Computed values

formula	space group	system	method	remark	result
Sc2NiAl3	P63/mmc	-	r²SCAN	metallic, and in good metals electrons carry most of the heat	Pugh ratio (K/G) 1.32; speed of sound (longitudinal) 7.53 km s⁻¹; shear sound velocity 4.62 km s⁻¹; average sound velocity 5.10 km s⁻¹; Debye temperature (Θ_D) 595 K; lower limit of lattice thermal conductivity 1.4 W/m-K
Sr2RhZn4Ga3	P-4m2	-	r²SCAN	-	plasma energy 4.64 eV; square root of the mean-square Fermi velocity 6.41 ×10⁵ m/s; interconnect figure of merit ρλ 15.3 ×10⁻¹⁶ Ω m²; lowest free-carrier plasma energy 2.33 eV; ħω_p (max) 5.44 eV; ρλ product along the best axis 11.4 ×10⁻¹⁶ Ω m²
RbSrNpBr6	P-31c	237Np Mössbauer spectrum	r²SCAN	-	δ(Np) relative to NpAl2 29 mm/s
Zr2VSi2	P4/mbm	-	r²SCAN	-	number of electrons in occupied 4d states per Zr atom 3.2; mean energy of the filled zirconium 4d states measured from the Fermi level -2.34 eV; number of electrons in occupied 3d states per V atom 3.8; mean energy of the filled vanadium 3d states measured from the Fermi level -1.46 eV; number of electrons in occupied 3p states per Si atom 3.0; mean energy of the filled silicon 3p states measured from the Fermi level -3.32 eV
SrPdTl2	Cmcm	-	r²SCAN	-	heat of formation -0.49 eV per atom
ScPd2In2	P-3m1	-	r²SCAN	-	N(E_F) 0.32 per eV per atom
KNa2P3O9	P-1	-	r²SCAN	-	bulk elastic modulus 34 GPa
LaYPd4In2	P-6m2	-	r²SCAN	-	bare Drude plasma energy 4.70 eV; lowest principal unscreened plasma frequency 3.45 eV; lowest plasmon energy 11.25 eV; localised surface plasmon Q factor (−ε_1/ε_2) for 633 nm light 0.91; total solar absorptance of an opaque surface 38 %; VLT (10 nm film) 53 %